DFT results

We ran r2SCAN+rVV10 on rescaled rev-vdW-DF2 geometries on C49-TiSi₂(021), Si-terminated, with one Si at 5.1 Å depth replaced by Ge (a < c < b setting) (remark: the same calculation in rev-vdW-DF2 missed its lab check on pure metals; the real surface would probably be partly covered by its own adatoms) and found that its energy to replace one silicon atom with germanium using the elemental solids as reservoirs is 0.27 eV. We ran rev-vdW-DF2 on Ru incorporated at one Si lattice site in the surface plane of NiSi(010) with mixed Ni–Si termination (axis convention b < a < c, Ru relaxes away from the substitutional site) (remark: this method missed its lab check on pure metals; a host atom moved far off its site) and found that its energy to replace one silicon atom with ruthenium using the elemental solids as reservoirs is 1.95 eV and its segregation energy relative to the equivalent site 5.0 Å below the surface (negative if this site is favored) is -0.81 eV. We ran rev-vdW-DF2 on Ge in place of one Ti atom 1.1 Å below the Si/Ti-terminated Ti5Si3(0001) surface (remark: this method missed its lab check on pure metals) and found that its energy to replace one titanium atom with germanium using the elemental solids as reservoirs is 1.90 eV and its segregation energy relative to the equivalent site 3.8 Å below the surface (negative if this site is favored) is -0.09 eV. When Zn in place of one Mo atom 4.6 Å below the Mo/Si-terminated tetragonal MoSi2(110) surface is calculated with r2SCAN+rVV10 on rescaled rev-vdW-DF2 geometries (remark: the same calculation in rev-vdW-DF2 missed its lab check on pure metals), the energy to replace one molybdenum atom with zinc using the elemental solids as reservoirs is 4.03 eV. When one iodine atom incorporated on the silicon sublattice of TiSi at 0.7 Å below the Si/Ti-terminated (210) face (a > c > b, I off-site after relaxation) is calculated with RPBE on rescaled rev-vdW-DF2 geometries (remark: the same calculation in rev-vdW-DF2 missed its lab check on pure metals), the formation energy of substitutional I on the Si site relative to HI(g) − 1/2 H₂(g) and Si(s) is 0.59 eV and the segregation energy relative to the equivalent site 5.0 Å below the surface (negative if this site is favored) is -3.82 eV. When N-terminated ε-TaN(101̄1) with one Ta atom 3.7 Å below the surface replaced by Hf is calculated with rev-vdW-DF2 (remark: this method missed its lab check on pure metals), the energy to replace one tantalum atom with hafnium using the elemental solids as reservoirs is -1.25 eV. When Sc_Ru in Ru(101̄0) (site depth 3.0 Å) is calculated with RPBE on rescaled rev-vdW-DF2 geometries (remark: the same calculation in rev-vdW-DF2 missed its lab check on pure metals), the energy to replace one ruthenium atom with scandium using the elemental solids as reservoirs is -0.42 eV and the segregation energy relative to the equivalent site 4.6 Å below the surface (negative if this site is favored) is -0.19 eV.